Simulation summary

| formula | space group | system | functional | remark | result |
|---|---|---|---|---|---|
| Si(100)-(2×1), with one H on each dimer atom | - | band of the symmetric N-C stretch of CH2 bonded to C and N (mixed with the C-C stretch of CH3 bonded to C; rock of CH3 bonded to C; the higher in wavenumber of 2 such; one mode per cell) at the reacting site after the step Si-H* + Hf(NEt2)4 → Si-Hf(NEt2)3* + HNEt2, 1.2 nm² cell | rev-vdW-DF2 | the product may have lower forms | ω<sub>harm</sub> 862 cm^-1 |
| pristine Ni(100) surface | - | etch step HF(g) → F (on 2 Ni) + H (on 2 Ni) (HF breaking its H-F bond), 0.96 nm² supercell | transition-state theory on RPBE//r2SCAN+rVV10 | not checked against measurements | log10 of the gas-surface reaction rate per open site in s⁻¹ at 1 Torr and 25 °C, gas phase as the initial state -3.9; log10 of the gas-surface reaction rate per open site in s⁻¹ at 1 Torr and 250 °C, gas phase as the initial state -0.9; log10 of the gas-surface reaction rate per open site in s⁻¹ at 1 Torr and 600 °C, gas phase as the initial state 0.8 |
| the reaction HCl* → Cl* + H* on Si-terminated NiSi2(111) precovered with 5.2 Cl per nm² | - | 1.15 nm² cell | r2SCAN+rVV10//rev-vdW-DF2 | the same calculation in rev-vdW-DF2 missed its lab check on clean surfaces' barriers | reaction barrier measured from the adsorbed reactant 0.37 eV; reverse activation barrier from the separately adsorbed products 1.51 eV; transition-state energy relative to that on the clean surface, both referenced to the gas phase -0.02 eV |
| a-SiCN:H with 21 at.% H (modeled as Si<sub>46</sub>N<sub>32</sub>C<sub>26</sub>H<sub>28</sub>) | - | reaction Si-H + HBr → Si-Br + H2 of one molecule with one Si-H bond, for a single 1.5 Å bond judged typical, the attacked silicon binding hydrogen at 1.50 Å and three carbon atoms at 1.82, 1.84 and 1.88 Å, the leaving hydrogen binding 1 Si | r2SCAN+rVV10 | this method missed its lab check on reaction energies; the glass is a bond-switching model; this glass's gap and easiest reactions may be those of defects | ΔG of reaction with the byproduct outgassed at 25 °C, 1 bar per gas -0.41 eV; ΔG of reaction with the byproduct outgassed at 400 °C, 1 bar per gas -0.31 eV; ΔG of reaction with the byproduct outgassed at 900 °C, 1 bar per gas -0.20 eV |
| zircon-type HfSiO<sub>4</sub> | - | oxygen vacancy neighboring a silicon antisite on the hafnium site, charge 0, atom: Hf with 7 O at 2.10 to 2.30 Å, 2.2 Å from the defect | PBEsol ΔSCF on r2SCAN geometries | such values missed their lab check, which had only other elements; the frozen core may make Hf's shifts 10 to 20% too large | Hf 4f XPS chemical shift relative to the defect-free host -0.37 eV |
| pristine Ru(0001) | - | band of the W-Cl stretch of Cl bonded to Ru and W (mixed with the Ru-Cl stretch of Cl bonded to Ru and W; one mode per cell) at the reacting site after the step WCl5 → WCl4* + Cl*, 1.0 nm² surface cell | r2SCAN+rVV10 | other bonds also changed, which the equation doesn't show; the product may have lower forms | mean length of the bonds involved in the stretch 2.371 angstrom; Cartesian spring constant between the bonded atoms along the internuclear axis 8.0 eV/Å² |
| the reaction Ti(CH3)Cl3* → Ti(CH3)Cl2* + Cl* on Al-terminated Al3Ti(110) precovered with 17.1 Al per nm² | - | 1.4 nm² cell | r2SCAN+rVV10//rev-vdW-DF2 | the same calculation in rev-vdW-DF2 missed its lab check on clean surfaces' barriers; the clean surface was searched harder than the layer; DFT didn't follow the whole path; it binds differently on the clean surface | transition-state energy relative to that on the clean surface, both referenced to the gas phase 1.38 eV |
| polar Pca2₁ ZrO<sub>2</sub> containing Lu on 6.25% of cation sites together with compensating O-site vacancies on 1.56% of O sites | - | lattice-matched to the polar phase's (111) plane under +2% biaxial strain, own minimum-energy orientation, cation disorder from a single Zr<sub>30</sub>Lu<sub>2</sub>O<sub>63</sub> SQS | DFT-PBEsol | not checked against measurements | calculated bandgap energy (counting any defect levels) 3.42 eV |
| gas-phase oxidative addition of SiH<sub>2</sub>Cl<sub>2</sub> at Ir(hfac)(CO) to form Ir(SiH<sub>2</sub>Cl)(hfac)Cl(CO) | - | hfac: hexafluoroacetylacetonate | PW6B95-D3(BJ)//ωB97X-D3(BJ) | the same calculation in ωB97M-V missed its lab check on transition metals' reaction enthalpies | Δ<sub>r</sub>H(298 K) -179.9 kJ/mol |
| NiSi | Pnma | free-standing (100) slab, 1.28 nm thick,, 20 atomic planes, both surfaces ending in Si 0.87 Å above the adjacent Ni plane as cut, ordered O overlayer adsorbed on the upper surface at a coverage of 5.4 atoms nm⁻² | PBEsol on rescaled r2SCAN geometries | - | electronic density of states D(E<sub>F</sub>) per atom of the conducting material 0.312 states/(eV atom) |
| Hf<sub>0.5</sub>Zr<sub>0.5</sub>O<sub>2</sub>:(Al,P) in the polar Pca2₁ phase, on 3.12% and 3.12% of cation sites respectively | - | fully relaxed Hf<sub>15</sub>Zr<sub>15</sub>AlPO<sub>64</sub> supercell, one special quasi-random structure | r2SCAN+rVV10 | not checked against measurements | average ion-clamped dielectric constant ε<sub>∞</sub> 4.75 |
| rhombohedral BaTiO<sub>3</sub> | - | bismuth at the titanium position, Δμ<sub>i</sub> = 0 for all elements, relative to the elemental phases | rev-vdW-DF2 with HSE06 band edges | not checked against measurements | formation energy with the Fermi level at midgap 7.58 eV; stable charge state q at midgap E<sub>F</sub> -1 e |